According to CCSD(T)//ωB97X-D3(BJ), the gas-phase dissociative ionization e⁻ + FeI(CO)2 → FeI(CO)⁺ + CO + 2 e⁻ (remark: not checked against measurements) has a reaction threshold energy from thermochemistry at 0 K of 8.80 eV.
According to r²SCAN with semicore states, an O atom (bonded to 2 Ga and 1 Zn at 1.83 to 1.90 Å) in amorphous 1:4:1 indium-gallium-zinc oxide (quenched, defect-free, sample ID 2) (remark: such values missed their lab check; a learned potential made the glass) has a nuclear quadrupole coupling constant C_Q of ¹⁷O of 4.82 MHz.
At the r2SCAN level, an arsenic substitutional on oxygen in alpha-quartz SiO$_{2}$ [P3$_{2}$21, No. 154] (M$_{tot}$ = 1 μ_B at q = +2, M$_{tot}$ = 0 μ_B at q = +1, metastable state at q = +2) (remark: the spin is unsure; a lower state was found; such values missed their lab check) shows an effective phonon energy at charge +2, +2/+1 configuration coordinate of 18 meV, a Franck–Condon relaxation energy in charge state +1 after a vertical transition from charge state +2 of 1.60 eV, a S$_{HR}$ in charge state +1, from the geometry of charge state +2 of 89, an effective phonon energy at charge +1, +2/+1 configuration coordinate of 15 meV and a spectral width of the emission at T = 0 K (e⁻ capture, initial q = +2) of 0.57 eV.
According to RPBE//rev-vdW-DF2, the reaction acac* → CH3C(CH)O* + CH3CO* on Ir(111) (acac: acetylacetonate) has an activation barrier relative to the adsorbed reactant of 0.36 eV.
According to PBE0-D3(BJ)//ωB97X-D3(BJ), the gas-phase ion-pair formation e⁻ + Sn(OH)(acac) → Sn(OH)⁺ + acac⁻ + e⁻ (acac: acetylacetonato) (remark: not checked against measurements) has a reaction threshold energy from thermochemistry at 0 K of 7.90 eV.
At the ωB97M-V//ωB97X-D3(BJ) level, the gas-phase dissociation SiF3(NEt2)⁺ → SiF3⁺ + NEt2 (remark: not checked against measurements) shows an energy change on dissociation at 0 K of 4.89 eV.
At the HSE06 level, a peroxide center from intrinsic hole trapping (q = +2) in amorphous indium-gallium-zinc oxide with a metal atom ratio of 2:1:3 (localized within a few Å of an O site at the valence band maximum, originally coordinated by one Zn (1.93 Å) and two In (2.04, 2.07 Å), Fermi level at the CBM, referenced to the defect-free film) (remark: a learned potential made the glass; not checked against measurements, and a related check on crystals missed; one site in one model) shows an E$_{form}$, charge state +2 of 2.94 eV.
At the LAK on r²SCAN geometries level, an O atom (bonded to 2 In and 2 Zn; 2.57 Å from the defect) at an O vacancy holding one H (charge +1; as H on metal; the missing O was bonded to 3 In and 1 Zn; nearest metals Zn at 2.0 Å, In at 2.2 Å, In at 2.5 Å, In at 2.5 Å and In at 3.6 Å) in amorphous In-Ga-Zn oxide (In:Ga:Zn = 3:1:2) (remark: such values missed their lab check; a learned potential made the glass) shows a nuclear quadrupole coupling constant C_Q of ¹⁷O of -1.46 MHz.
According to scalar-relativistic MP2, a two-atom system of uncharged Na and Sr in free space (lowest state found, impact parameter b = 0, vs. E$_{cm}$) (remark: not checked against measurements) has a r$_{min}$(E = 1 eV) of 2.692 Å, a r$_{min}$(E = 3 eV) of 2.180 Å, a r$_{min}$(E = 10 eV) of 1.653 Å, a r$_{min}$(E = 30 eV) of 1.306 Å, a r$_{min}$(E = 100 eV) of 0.953 Å and a r$_{min}$(E = 300 eV) of 0.700 Å.
According to PBE0-D3(BJ) on r²SCAN+rVV10 geometries, one Ar atom in amorphous silicon oxycarbide with 9% C and no H (modelled as Si42C10O64) (at one cell's bottleneck, in a ring of 9 Si and 9 O atoms, centred 2.46 Å from the nearest atom of the undisturbed glass, closest contact Ar to O 2.61 Å) (remark: not checked against measurements; the glass is a bond-switching model) has an energy barrier for permeation from the gas phase to the highest saddle point on the most favourable path through the glass of 0.54 eV and an activation energy for diffusion, from the most stable site to the top of the easiest path through the glass of 0.79 eV.
According to optB88-vdW//rev-vdW-DF2, the reaction HCOOH* → COOH* + H* on Mo(110) precovered with 7.1 F per nm² (1.12 nm² cell) (remark: the same calculation in rev-vdW-DF2 missed its lab check on clean surfaces' barriers; the layer rearranges into a higher form than its reference, and a lower one may exist; the barrier may be too high, as the path starts above the reactants' lowest state) has an activation barrier relative to the adsorbed reactant of 0.59 eV.
At the r2SCAN level, an In atom (with a share of the trapped electrons; neighbours O at 2.10, 2.13, 2.31 and 2.34 Å; nearest metal Zn at 2.85 Å; 2.83 Å from the defect) at interstitial H (charge -1; as a hydroxyl; nearest metals Zn at 2.5 Å, Ga at 2.6 Å, Zn at 2.6 Å, Ga at 2.8 Å and In at 2.8 Å) in melt-quenched amorphous InGaZnO$_{4}$ (quench rate 270 K/ps) (remark: not checked against measurements; a learned potential made the glass; it may ionize in a larger cell; metals trap two of the electrons, and in HSE06 such forms are almost never as stable as charge +1; without the cell's charged background, about 0.2 eV higher per unit of positive charge; with the core hole its sign may differ) shows an initial-state chemical shift of the In 1s binding energy from its mean in the defect-free film of 0.02 eV and an initial-state contribution to the In 1s binding energy shift, referenced to the same atom with no defect present of 0.15 eV.
According to optB88-vdW//r²SCAN+rVV10, MoCl5 adsorbed on a full inhibitor layer of (dimethylamino)trimethylsilane (bound by SiMe3(NMe2) + H* → SiC3H9* + C2H7N; 2.0 per nm²) on OH/NH-covered β-Si$_{3}$N$_{4}$(0001), with 6.0 OH nm⁻² and 6.0 NH nm⁻² (surface cell area 1.50 nm²) (remark: not checked against measurements; the slab has a lower form) has a molecular ΔE$_{ads}$ (negative for binding) of -0.60 eV.
At the scalar-relativistic ωB97M-V level, a two-atom system of uncharged Zn and I in free space (lowest state found, E(AB) − E(A) − E(B)) (remark: not checked against measurements) shows a pair potential V(r) at r = 2.2 Å of -0.778 eV and a pair potential V(r) at r = 2.4 Å of -1.226 eV.
According to optB88-vdW on rev-vdW-DF2 geometries, an ordered monolayer of the carboxylic acid C13H10O2 (R-COOH → RCOO* + ½ H2, R = biphenyl-4-yl) on bare W(110) (4.72 molecules per nm², 2 per cell) (remark: not checked against measurements) has a ΔE$_{rxn}$ per molecule (vs uncoated surface + gas, negative if favourable) of -3.19 eV.
At the LAK on r²SCAN geometries level, a Ga atom (bonded to 4 O; 2.77 Å from the defect) at an O vacancy (charge +2; the missing O was bonded to 1 In, 1 Ga and 1 Zn; nearest metals Zn at 1.7 Å, Ga at 2.0 Å, In at 2.3 Å, Ga at 2.6 Å and Ga at 2.8 Å) in amorphous 1:3:2 indium-gallium-zinc oxide (remark: such values missed their lab check; a learned potential made the glass) shows a ⁷¹Ga quadrupole coupling C_Q (eQV_zz/h) of -17.9 MHz.